Computed values

crystal	space group	system	method	remark	result
SiO2	P6322	neutral Cu interstitial, 36-atom cell	GGA-PBE	-	net spin moment of the cell 1 μB; largest spin moment on one atom 0.421 μB
2H graphite (C)	-	neutral carbon vacancy (VC) (site 2 of 2), 48-atom cell	LDA	doubtful	net spin moment of the cell 0.208 μB; largest spin moment on one atom 0.015 μB
Li2TaSbO6	R3	neutral Li vacancy (site 1 of 2), 40-atom cell	PW91	-	net spin moment of the cell 1 μB; largest spin moment on one atom 0.065 μB
Co4GeSi3	R3	neutral Ge vacancy, 32-atom cell	GGA-PBEsol	doubtful: the moment doesn't fit the electron count, so bands are partly filled on this k-mesh	net spin moment of the cell 2.665 μB; largest spin moment on one atom 0.261 μB
CdMg₃F₈	P2/m	neutral magnesium-site vacancy (VMg) (site 2 of 2), 24-atom cell	GGA-PBEsol	-	net spin moment of the cell 2.001 μB; largest spin moment on one atom 0.242 μB
Al₃ScO₆	R3	scandium-site cadmium (CdSc), 1 in 4	r²SCAN	-	net spin moment of the cell 0.999 μB; largest spin moment on one atom 0.123 μB
Al₂GaN₃	Cm	aluminum-site mercury (HgAl) (site 4 of 4), 1 in 12	PBEsol+D3	-	net spin moment of the cell 0.977 μB; largest spin moment on one atom 0.234 μB
YSc4N5	I4/m	neutral N vacancy (next to 4 Sc and 2 Y), 40-atom cell	mBJ	doubtful	net spin moment of the cell 0.010 μB; largest spin moment on one atom 0.001 μB
GeSi₃O₈	C2/m	oxygen-site nitrogen (NO) (site 2 of 3), 4.17% N	LDA	-	net spin moment of the cell 1 μB; largest spin moment on one atom 0.846 μB
SnGe2SiO8	C2	Sb substituting for Ge, 1 in 4	GGA-PBE	-	net spin moment of the cell 1 μB; largest spin moment on one atom 0.183 μB
Ba₂H₆CoO₆	P2₁/c	cobalt-site chromium (CrCo), 1 in 4	GGA-PBE	-	net spin moment of the cell 13 μB; largest spin moment on one atom 2.957 μB
α-Si₃N₄	P31c	nitrogen-site sulfur (SN) (site 3 of 4), 1 in 16	PBE+D3(BJ)	-	net spin moment of the cell 1 μB; largest spin moment on one atom 0.175 μB
V2CoNiSi2	P-4m2	Nb substituting for V, 1 in 8	GGA-PBE	-	net spin moment of the cell 2.929 μB; largest spin moment on one atom 0.466 μB
LaSi2TaO8	I-4m2	In substituting for Si (site 2 of 2), 1 in 6	AM05	-	net spin moment of the cell 1 μB; largest spin moment on one atom 0.196 μB
Si₅GeN₈	Pm	nitrogen-site carbon (CN) (site 3 of 8), 1 in 16	RPBE+D3	-	net spin moment of the cell 0.999 μB; largest spin moment on one atom 0.370 μB
Mo₂SSe₃	P3̄m1	molybdenum-site tin (SnMo) (next to 3 S and 3 Se), 1 in 12	PBE+D3(BJ)	doubtful	net spin moment of the cell 0.169 μB; largest spin moment on one atom 0.050 μB
Al₂YLaO₆	R32	yttrium-site titanium (TiY), 1 in 4	GGA-PBE	-	net spin moment of the cell 1 μB; largest spin moment on one atom 0.907 μB
InGaO3	R32	Pb substituting for Ga, 1 in 8	GGA-PBEsol	doubtful	net spin moment of the cell 0.480 μB; largest spin moment on one atom 0.111 μB
MoSe2	-	P substituting for Se in a sheet, 12.5% P	PW91	doubtful	net spin moment of the cell 0.118 μB; largest spin moment on one atom 0.017 μB
Mo2Se3Te	P3m1	neutral H interstitial, 24-atom cell	LDA	doubtful	net spin moment of the cell 0.156 μB; largest spin moment on one atom 0.043 μB
corundum-type In₂O₃	R3̄c	indium-site cerium (CeIn), 1 in 12	GGA-PBEsol	doubtful	net spin moment of the cell 0.435 μB; largest spin moment on one atom 0.466 μB
ZnMg₂SSe₂	I4̄m2	zinc-site arsenic (AsZn), 20% As	r2SCAN+D3(BJ)	-	net spin moment of the cell 1 μB; largest spin moment on one atom 0.332 μB
AlGaIn₂P₄	Pmm2	neutral phosphorus-site vacancy (VP) (next to 2 Ga and 2 In), 32-atom cell	GGA-PBEsol	doubtful: the moment doesn't fit the electron count, so bands are partly filled on this k-mesh	net spin moment of the cell 0.685 μB; largest spin moment on one atom 0.074 μB
GaIn₃Se₂S₂	P3m1	sulfur-site iodine (IS) (site 1 of 2), 12.5% I	vdW-DF-C09	doubtful: the moment doesn't fit the electron count, so bands are partly filled on this k-mesh	net spin moment of the cell 0.666 μB; largest spin moment on one atom 0.090 μB
Hf₂GeSiO₈	I4̄m2	oxygen-site nitrogen (NO) (next to 1 Si), 3.12% N	GGA-PBEsol	-	net spin moment of the cell 1 μB; largest spin moment on one atom 0.492 μB
GaInP₂	P3m1	neutral indium-site vacancy (VIn) (site 1 of 2), 32-atom cell	HSE06+D3(BJ)	doubtful	net spin moment of the cell 0.000 μB; largest spin moment on one atom 0.000 μB
ilmenite-type MnGeO₃	-	neutral germanium-site vacancy (VGe), 40-atom cell	GGA-PBEsol	-	net spin moment of the cell 2 μB; largest spin moment on one atom 4.375 μB
high-temperature clinoenstatite (MgSiO₃)	C2/c	oxygen-site nitrogen (NO) (3-fold site), 8.33% N	LDA	-	net spin moment of the cell 1 μB; largest spin moment on one atom 0.818 μB
thortveitite-type Y₂Si₂O₇	-	neutral yttrium self-interstitial (Yᵢ), 33-atom cell	revPBE	-	net spin moment of the cell 1 μB; largest spin moment on one atom 0.173 μB
MnCdO₂	C2/m	neutral cadmium-site vacancy (VCd), 32-atom cell	GGA-PBE	doubtful: the moment doesn't fit the electron count, so bands are partly filled on this k-mesh	net spin moment of the cell 2.479 μB; largest spin moment on one atom 4.389 μB
NaCl-type TlBr	-	neutral interstitial hydrogen atom (Hᵢ), 32-atom cell	GGA-PBEsol	-	net spin moment of the cell 1 μB
FeLa₃O₆	R3	oxygen-site nitrogen (NO) (next to 1 Fe), 16.7% N	r²SCAN	-	net spin moment of the cell 4 μB; largest spin moment on one atom 2.953 μB